DFT results

Calculations on K3NpPu3S8 (R-3m) with r2SCAN+rVV10 yield an electron effective mass of 3.70 m0.
Calculations on Tl2GeOS2 (P-1) with r2SCAN+rVV10 yield an electron effective mass of 0.56 m0.
With r2SCAN, we obtain for In2Ag5F12 (C2/m, #12) an electron effective mass of 18.00 m0.
With r2SCAN+U, we obtain for VMnAsO6 (P-31c, #163) an electron effective mass of 1.10 m0.
With r2SCAN+rVV10, we obtain for In2SnTe4 (P-42m) an electron effective mass of 0.35 m0.
Calculations on C14H14Cl2N2O4 (P-1) with r2SCAN+rVV10 yield an electron effective mass of 26.00 m0.
Calculations on K3LuP2O8 (P21/m, #11) with r2SCAN yield an electron effective mass of 0.50 m0.
With r2SCAN+rVV10, we obtain for C15H18INO (P-1, #2) an electron effective mass of 19.00 m0.